Formula & Symmetry & Case & Theory & Result \\
\hline
anti-K2NiF4-type Ca$_4$As$_2$O & - & no spin & r²SCAN & density 3.42 g/cm³; cohesive energy 4.37 eV/atom \\
NaCuS (sodium copper sulfide) & P4/nmm & no spin & r²SCAN & density 3.96 g/cm³; cohesive energy 3.40 eV/atom \\
NbVNi2Pt2 & P4/mmm & no spin & r²SCAN & density 13.04 g/cm³; cohesive energy 5.72 eV/atom; states at Fermi level 0.63 per eV per atom \\
double perovskite barium nickel tungstate & - & - & r²SCAN+U & density 7.70 g/cm³; energy above competing phases -30 meV/atom \\
Cs$_3$Zr$_2$Br$_9$ (cesium zirconium bromide) & R3m & - & r²SCAN+rVV10 & density 4.52 g/cm³; energy above competing phases 5 meV/atom; cohesive energy 3.83 eV/atom \\
KMgBe$_3$N$_3$ (potassium magnesium beryllium nitride) & P$\bar{3}$1m & - & r²SCAN+rVV10 & density 2.52 g/cm³; energy above competing phases 215 meV/atom; cohesive energy 4.45 eV/atom \\
spinel-type beryllium phosphorus nitride & - & - & r²SCAN & density 3.98 g/cm³; energy above competing phases 259 meV/atom; cohesive energy 4.84 eV/atom \\
Ca2NiPt & Fm-3m & - & r²SCAN & density 6.82 g/cm³; energy above competing phases 201 meV/atom; cohesive energy 4.05 eV/atom; states at Fermi level 0.25 per eV per atom \\